Simulation summary

Within SevenNet-0 (machine-learned potential), the (010) surface of Li2NbO3 in C2/m (8.8 Å film) is found to have a surface energy of 1.37 J/m². The (10-10) surface of CsKNa2Te2 in P-3m1 (13.9 Å film) was studied in WC (remark: doubtful: it includes the strain energy of another functional's geometry), where its surface energy equals 0.52 J/m². Within HSE06, a (100) slab of YMn₂Ge₂ in No. 139 (3.9 Å slab) (remark: doubtful: it includes the strain energy of another functional's geometry) is found to have a surface energy of 1.33 J/m². A (101) slab of MgMn₂Rh₃ in No. 123 (11.4 Å slab) was studied in BEEF-vdW (remark: doubtful: it includes the strain energy of another functional's geometry), where its surface energy equals 1.93 J/m². Within HSE06, a (110) slab of Y₃Cu in No. 123 (12.2 Å slab) (remark: doubtful: it includes the strain energy of another functional's geometry) is found to have a surface energy of 0.97 J/m². Within r2SCAN+SOC, a (010) slab of LaY₅As₆ in No. 12 (6.2 Å slab) (remark: doubtful: it includes the strain energy of another functional's geometry) is found to have a surface energy of 1.56 J/m². A (110) slab of half-Heusler TiNiSb (12.5 Å slab) was studied in HISS (remark: doubtful: it includes the strain energy of another functional's geometry), where its surface energy equals 1.25 J/m². A (110) slab of zinc germanium dinitride in No. 122 (9.6 Å slab) was studied in HSE06, where its surface energy equals 1.88 J/m². The (100) surface of LaCuCoP2 in I-4m2 (7.9 Å film) was studied in rMS-RPBEl (remark: doubtful: it includes the strain energy of another functional's geometry), where its surface energy equals 1.00 J/m². Within HSE06, a (001) slab of scheelite-type rubidium perrhenate (6.5 Å slab) is found to have a surface energy of 0.13 J/m². The (010) surface of Hg2Zn3S2Te3 in Imm2 (8.5 Å film) was studied in PBEsol, where its surface energy equals 0.24 J/m². A (101) slab of Zr₄Ru in No. 87 (12.1 Å slab) was studied in HSE06 (remark: doubtful: it includes the strain energy of another functional's geometry), where its surface energy equals 2.01 J/m². The (11-20) surface of Sr2PdGa3 in P-6m2 (4.3 Å film) was studied in PET-MAD-S 1.6 (machine-learned potential), where its surface energy equals 0.91 J/m². A (001) slab of IrGaGe₂ in No. 63 (11.7 Å slab) was studied in HSE06 (remark: doubtful: it includes the strain energy of another functional's geometry), where its surface energy equals 0.91 J/m². Within PBEsol, a (010) slab of β-silver gallate (3.5 Å slab) is found to have a surface energy of 0.93 J/m². A (112̄0) slab of SrAu₂Cu in No. 166 (11.1 Å slab) was studied in PBEsol, where its surface energy equals 0.94 J/m². A (110) slab of Sr₂AgZn in No. 123 (5.4 Å slab) was studied in HSE12 (remark: doubtful: it includes the strain energy of another functional's geometry), where its surface energy equals 0.49 J/m². Within r2SCAN, the (010) surface of La2NiSb in Pnma (6.7 Å film) is found to have a surface energy of 1.08 J/m². Within HSE06, a (101̄0) slab of Ca₂HfIr₃ in No. 194 (4.9 Å slab) (remark: doubtful: it includes the strain energy of another functional's geometry) is found to have a surface energy of 1.35 J/m². A (110) slab of AuSnSb₂ in No. 122 (4.5 Å slab) was studied in r2SCAN+D3(BJ) (remark: doubtful: it includes the strain energy of another functional's geometry), where its surface energy equals 0.57 J/m². Within EAM (force field), a (110) slab of Fe₃Co₃Ni in No. 107 (6.9 Å slab) is found to have a surface energy of 1.82 J/m². The (100) surface of SrAg2Al2 in I4/mmm (6.5 Å film) was studied in HISS (remark: doubtful: it includes the strain energy of another functional's geometry), where its surface energy equals 0.85 J/m². A (010) slab of Cs₂AuCuSe₂ in No. 12 (8.1 Å slab) was studied in PET-OMAD-S (machine-learned potential), where its surface energy equals 0.25 J/m². Within PBEsol, a (112̄0) slab of ordered Hg₀.₂₅Zn₀.₇₅S₀.₇₅Te₀.₂₅ in No. 156 (10.0 Å slab) is found to have a surface energy of 0.21 J/m².